Formula	Space group	Case	Method	Result
intermetallic Li3MgPt4Zn4	Cm	-	DFT-PBEsol	frequency of the lowest Γ-point optical mode (negative values denote imaginary frequencies) 66.18 cm-1
Mg2Ge3ZnS6	P2/m	-	PET-OMAD-S (machine-learned potential)	frequency of the lowest Γ-point optical mode (negative values denote imaginary frequencies) 33.28 cm-1
intermetallic Au4Ni3	Cm	-	PET-OMat-S (machine-learned potential)	frequency of the lowest Γ-point optical mode (negative values denote imaginary frequencies) 67.93 cm-1
intermetallic Ba2CoAl	R3m	-	hybrid DFT (HSE06)	frequency of the lowest Γ-point optical mode (negative values denote imaginary frequencies) 30.27 cm-1
magnesium cerium nickel phosphide MgCeNi2P2	P-3m1	-	DFT-PBEsol	frequency of the lowest Γ-point optical mode (negative values denote imaginary frequencies) 80.60 cm-1
europium lithium phosphide EuLiP	P6_3/mmc	-	PET-OMat-S (machine-learned potential)	frequency of the lowest Γ-point optical mode (negative values denote imaginary frequencies) 72.97 cm-1
C4H5N3O2	P1	at 6 GPa	rVV10	frequency of the lowest Γ-point optical mode (negative values denote imaginary frequencies) 129.2 cm-1
gallium scandium nitride Ga5ScN6	Pmm2	-	PET-OMat-S (machine-learned potential)	frequency of the lowest Γ-point optical mode (negative values denote imaginary frequencies) 95.06 cm-1
ordered Cd0.25Zn0.75S0.75Se0.25	Amm2	-	Stillinger-Weber (force field)	frequency of the lowest Γ-point optical mode (negative values denote imaginary frequencies) 88.74 cm-1
ordered MgS0.2Se0.8	Immm	-	DFT-PBEsol	frequency of the lowest Γ-point optical mode (negative values denote imaginary frequencies) 88.55 cm-1
beta-InSe	P63/mmc	+2% uniaxial strain along [0001], other dimensions held	r2SCAN+D3(BJ)	frequency of the lowest Γ-point optical mode (negative values denote imaginary frequencies) 13.97 cm-1
Pb4H6Cl10Si4	P-1	at 4.5 GPa	r2SCAN+D3(BJ)	frequency of the lowest Γ-point optical mode (negative values denote imaginary frequencies) 27.30 cm-1
ordered Cd0.5Zn0.5Se0.25Te0.75	Fmm2	-	PET-OMAD-S (machine-learned potential)	frequency of the lowest Γ-point optical mode (negative values denote imaginary frequencies) 44.09 cm-1
intermetallic Zr3Bi2Sn	Cmcm	-	PET-OMAD-S (machine-learned potential)	frequency of the lowest Γ-point optical mode (negative values denote imaginary frequencies) 36.44 cm-1
W2NbS5Te	P3m1	-	HSE06+D3(BJ)	frequency of the lowest Γ-point optical mode (negative values denote imaginary frequencies) 26.09 cm-1
intermetallic Pt4In3Tl	Fmmm	-	DFT (r2SCAN)	frequency of the lowest Γ-point optical mode (negative values denote imaginary frequencies) 23.40 cm-1
scandium hafnium phosphide ScHfP2	P4/mmm	-	DFT-PBEsol	frequency of the lowest Γ-point optical mode (negative values denote imaginary frequencies) 122.6 cm-1
cadmium zirconium carbide CdZr3C2	P6_3/mmc	-	PET-OMat-S (machine-learned potential)	frequency of the lowest Γ-point optical mode (negative values denote imaginary frequencies) 32.26 cm-1
intermetallic MgMnCoPt	F-43m	-	DFT-PBEsol	frequency of the lowest Γ-point optical mode (negative values denote imaginary frequencies) 164.7 cm-1
wurtzite zinc monosulfide	P6_3mc	-	DFT (r2SCAN)	frequency of the lowest Γ-point optical mode (negative values denote imaginary frequencies) 71.76 cm-1
SiSn	F-43m	-0.75% biaxial strain in the (111) plane	DFT (r2SCAN)	frequency of the lowest Γ-point optical mode (negative values denote imaginary frequencies) 351.3 cm-1
ordered Mg0.4Cd0.4Zn0.2S	Imm2	-	DFT-PBEsol	frequency of the lowest Γ-point optical mode (negative values denote imaginary frequencies) 43.78 cm-1; photon energy at which the absorption coefficient reaches 10 μm⁻¹ 3.336 eV; R(589 nm) 20.54 %; index of refraction at 589 nm 2.656; k at 589 nm 0.048; index of refraction at 193 nm 2.252
hafnium gallium nitride Hf2GaN	P6_3/mmc	-	DFT-PBEsol	frequency of the lowest Γ-point optical mode (negative values denote imaginary frequencies) 57.94 cm-1
CdB2O4	Cccm	-	DFT-PBEsol	frequency of the lowest Γ-point optical mode (negative values denote imaginary frequencies) 45.23 cm-1; photon energy at which the absorption coefficient reaches 10 μm⁻¹ 5.037 eV; R(589 nm) 9.688 %; index of refraction at 589 nm 1.904; k at 589 nm 0.000; index of refraction at 193 nm 2.089